Calculated properties

Q: What does r2SCAN give for CaSnO3 [C2/c]?
A: The single-crystal elastic constant C46 is 3.5 GPa.

Task: estimate the r²SCAN+U+rVV10 result for NiO2 [R-3m].
Answer: electron effective mass in the ab plane 0.89 m₀ and electron m* (∥ c) 1.9 m₀

Q: What does HSE06 give for CsAt<sub>2</sub> [I4/mmm]?
A: The computed bandgap is 1.8 eV.

Task: estimate the r2SCAN result for La<sub>2</sub>FeAl [Cm].
Answer: single-crystal elastic constant C44 1.8 GPa, single-crystal elastic constant C55 11.5 GPa, single-crystal elastic constant C66 21.5 GPa, single-crystal elastic constant C15 -1.9 GPa, single-crystal elastic constant C25 3.2 GPa and single-crystal elastic constant C35 -1.2 GPa